First-principles data

r²SCAN+rVV10 predicts that bis(ethylcyclopentadienyl)ruthenium adsorbed on a full inhibitor layer of butanethiol (bound by BuSH → C4H9S* + ½ H2; 5.9 per nm²) on clean (100) surface of copper (1.01 nm² of surface per supercell) (remark: crowded by its periodic images) has a closest Ru···H contact, Ru of the molecule to H of an inhibitor of 3.01 Å, a height of the precursor's Ru relative to the undisturbed layer's topmost non-H atom of 3.3 Å and a q$_{Bader}$ of the adsorbed molecule of 0.02 e.